Simulation summary

| Compound | Symmetry | Theory | E$_f$ [eV atom⁻¹] | experiment |
|---|---|---|---|---|
| LaYMgO$_4$ | P2$_1$/c | r2SCAN | -3.49 | - |
| Tb-Sn-Bi compound TbSn3Bi5 | Pm, No. 6 | r²SCAN+rVV10 | -0.14 | - |
| Sm-Pt-Al compound SmPt3Al9 | R32, No. 155 | PBEsol | -0.81 | - |
| Zn$_7$Mo$_6$O$_{24}$ | P$\bar{1}$ | r²SCAN+U | -1.82 | - |
| MgVBe2 | P3m1 | r2SCAN | 0.21 | - |
| Ca$_5$LaCo$_6$N$_6$ | C222 | r2SCAN | -0.73 | - |
| FeOCl$_2$ | Immm | r²SCAN+U+rVV10 | -0.74 | - |
| Cd$_3$SnP$_2$S$_2$ | P3m1 | r²SCAN+rVV10 | -0.27 | - |
| MnGeSi$_2$N$_5$ | Cm | r²SCAN+rVV10 | -0.77 | - |
| YCrNbO7 | P-1 | r²SCAN+rVV10 | -2.73 | - |
| Mn3CoSi4 | R3 | r2SCAN | -0.34 | - |
| IrSbTe$_4$ | Pca2$_1$ | r²SCAN+rVV10 | -0.18 | - |
| W$_3$O$_8$I$_2$ | C2/c | r²SCANh | -1.90 | - |
| Au$_2$SnMoS$_6$ | P1 | r²SCAN+rVV10 | -0.44 | - |
| Ta$_2$WO$_7$ | P2$_1$/c | r²SCAN+rVV10 | -2.83 | - |
| AgSbTeS | R3m | vdW-DF3-opt2 | -0.12 | - |
| Ca$_4$SiO$_2$ | Amm2 | r2SCAN | -1.98 | - |
| Be2AlO2N | P63mc | r2SCAN | -2.36 | - |
| NaPtIn$_2$ | Fm$\bar{3}$m | r²SCAN+rVV10 | -0.41 | - |
| HfMoRu | P4mm | r2SCAN | -0.49 | - |
| Sn$_5$C | R$\bar{3}$m | r2SCAN | 0.06 | - |
| W$_2$MoN$_5$ | Cmcm | r2SCAN | -0.33 | - |
| Mn$_4$O$_3$(SO$_4$) | P1 | r²SCAN+U | -1.74 | - |
| TiO$_2$ | P4$_2$/nmc | r2SCAN | -3.17 | TiO2 (tetragonal (β)): formation enthalpy -938 kJ/mol (298 K) |
| Ag$_2$RhSiSe$_5$ | P2$_1$/m | r²SCAN+rVV10 | -0.35 | - |
| Ag$_4$Se | P2$_1$/c | r²SCAN+rVV10 | -0.06 | - |
| Ru$_2$AgGe | P6$_3$/mmc | r2SCAN | 0.24 | - |
| YMnSi | P4/nmm | r2SCAN | -0.67 | - |
| Fe$_5$Co$_3$Ni$_2$ | P4/mmm | r2SCAN | -0.12 | - |
| HfTi2O5 | Cmcm | r²SCAN+U | -3.40 | - |
| Zn2Sb2S5 | Pc | r²SCAN+rVV10 | -0.56 | - |
| TiIn$_2$C | P4/mmm | r2SCAN | 0.64 | - |